First-principles data

compound & symmetry & functional & bulk modulus [GPa] \\
\hline
Y3Sc3RhSi2 & Amm2 & r2SCAN meta-GGA & 82 \\
C13H22SSi2 & P-1 & r2SCAN+rVV10 & 8 \\